We ran r²SCAN + one-dimensional multiphonon theory with HSE06 coupling on Pd on Ga's site in beta-Ga2O3 (C2/m) (on the Ga site with 6 O neighbours at a mean 2.00 Å, net spin 0 μB at charge +1 and 1 μB at charge 0) (remark: the host also self-traps holes; such values missed their lab check badly, and real capture can be far faster) and found that its hole capture cross-section σ<sub>p</sub> at room temperature via direct multiphonon emission, defect charge q = 0 before capture is 6.5e-17 cm².

When the Zn<sub>Ga</sub>–Al<sub>Ga</sub> center in wurtzite gallium nitride (P6<sub>3</sub>mc) (N↑ − N↓ equivalent to 1 μB at q = 0 and 0 μB at q = -1) is calculated with r²SCAN + one-dimensional multiphonon theory with HSE06 coupling (remark: depends on the cell's size; other routes probably dominate; such values missed their lab check badly, and real capture can be far faster), the hole capture cross-section σ<sub>p</sub> at room temperature via direct multiphonon emission, defect charge q = -1 before capture is 7.3e-17 cm².

We ran r²SCAN + one-dimensional multiphonon theory with HSE06 coupling on Fe on Si's site in 3C-SiC (F-43m) (net spin 3 μB at charge +1 and 4 μB at charge 0) (remark: a lower electronic state was found; from an extrapolated curve; such values missed their lab check badly, and real capture can be far faster) and found that its hole capture cross-section σ<sub>p</sub> at room temperature via direct multiphonon emission, defect charge q = 0 before capture is 2e-15 cm².

When C on Si's site next to interstitial Cl in diamond cubic Si (Fd-3m) (net spin 1 μB at charge 0 and 0 μB at charge -1, in a metastable form at charge -1) is calculated with DD-r²SCAN + one-dimensional multiphonon theory with HSE06 coupling (remark: one charge would lose its carrier to a band; such values missed their lab check badly, and real capture can be far faster), the direct multiphonon electron capture cross-section at room temperature, charge state 0 is 1e-15 cm².

We ran DD-r²SCAN + one-dimensional multiphonon theory with HSE06 coupling on C<sub>O</sub> in ordered Hf<sub>0.5</sub>Zr<sub>0.5</sub>O<sub>2</sub> (Pc) (O site, 2 Hf + 2 Zr neighbours at a mean 2.19 Å, net moment 1 μB at charge +5 and 0 μB at charge +4) (remark: it has rearranged away from the named sites; one charge is never the lowest (negative U); an unsure charge correction; a lower structure may be missing; the host also self-traps holes; the repulsion is overstated; such values missed their lab check badly, and real capture can be far faster) and found that its hole capture cross-section σ<sub>p</sub> at room temperature via direct multiphonon emission, defect charge q = +4 before capture is 2.3e-21 cm².

We ran r²SCAN + one-dimensional multiphonon theory with HSE06 coupling on the F<sub>O</sub>–C<sub>O</sub> center in α-quartz silica (N↑ − N↓ equivalent to 1 μB at q = 0 and 0 μB at q = -1) (remark: such values missed their lab check badly, and real capture can be far faster) and found that its direct multiphonon electron capture cross-section at room temperature, charge state 0 is 3.2e-21 cm².

We ran HSE06 + one-dimensional multiphonon theory on Au<sub>Ti</sub> in rutile (titanium dioxide) (N↑ − N↓ equivalent to 0 μB at q = -1 and 1 μB at q = -2) (remark: depends on the cell's size; the host also self-traps holes; a lower state was found; other routes probably dominate; depends on where the coupling is taken; such values missed their lab check badly, and real capture can be far faster) and found that its hole capture cross-section σ<sub>p</sub> at room temperature via direct multiphonon emission, defect charge q = -2 before capture is 2.4e-23 cm², its hole capture cross-section σ<sub>p</sub> at 150 K via direct multiphonon emission, defect charge q = -2 before capture is 1.4e-23 cm², its hole capture cross-section σ<sub>p</sub> at 450 K via direct multiphonon emission, defect charge q = -2 before capture is 5.9e-23 cm², its hole capture coefficient C<sub>p</sub> at room temperature by direct multiphonon capture, initial charge state -2 is 1.7e-16 cm³/s and its activation energy of the hole capture cross section near 300 K for charge state -2 is 0.05 eV.

When the Vac<sub>O</sub>–Ba<sub>Hf</sub> center in monoclinic hafnium oxide (P2<sub>1</sub>/c) (3-fold Hf-coordinated O site, mean distance 2.08 Å, total magnetic moment 0 μB for q = 0 and 1 μB for q = -1) is calculated with DD-r²SCAN + one-dimensional multiphonon theory with HSE06 coupling (remark: such values missed their lab check badly, and real capture can be far faster), the direct multiphonon electron capture cross-section at room temperature, charge state 0 is 1.3e-14 cm².